Calculated properties

a film of zinc-blende BeTe(110) on tetragonal AlInAs2(100) [zincblende (110)], lattice match 2 was studied in r2SCAN+rVV10 (remark: not checked against measurements), where its valence band lineup (BeTe measured from AlInAs2) equals -0.15 eV and its conduction band lineup (BeTe measured from AlInAs2) equals 0.75 eV.

Within r2SCAN+rVV10, R-3m Sr3P2O8(0001) on Pnma LaGaO3(110) is found to have an interface separation energy of 1.23 J/m^2, a shortest interatomic distance across the interface of 2.44 Å and an interfacial dipole energy of -1.32 eV.

Within r2SCAN+rVV10 with HSE06 band edges, 1L-PbI2/1L-BiClTe (remark: this method failed a lab check: barrier for holes) is found to have a valence band lineup (BiClTe measured from PbI2) of 0.833 eV.

a film of WSi2 on Si(001), with As segregation was studied in r2SCAN with HSE06 band edges (remark: this method failed its lab check), where its Schottky barrier Φ_n equals 0.44 eV and its Schottky barrier Φ_p equals 0.68 eV.